First-principles data

| crystal | system | functional | remark | quadrupole coupling C_Q of ¹⁷O [MHz] |
|---|---|---|---|---|
| amorphous In-Ga-Zn oxide (In:Ga:Zn = 4:1:1) | O atom (bonded to 2 In and 2 Zn; 3.41 Å from the defect) at an O vacancy holding one H (charge -1; as H on metal; the missing O was bonded to 1 In and 2 Ga; nearest metals Zn at 1.7 Å, In at 1.8 Å, In at 2.3 Å, In at 2.4 Å and Ga at 3.5 Å) | HSE06 on r2SCAN geometries | such values missed their lab check; a learned potential made the glass; metals trap two of the electrons, and in HSE06 such forms are almost never as stable as charge +1 | 2.78 |
| a-In-Zn-O (cation ratio In:Zn = 2:1) | O atom (bonded to 2 In and 2 Zn at 2.00 to 2.16 Å), quenched, defect-free, sample ID 2 | LAK on r2SCAN geometries | such values missed their lab check; a learned potential made the glass | -1.87 |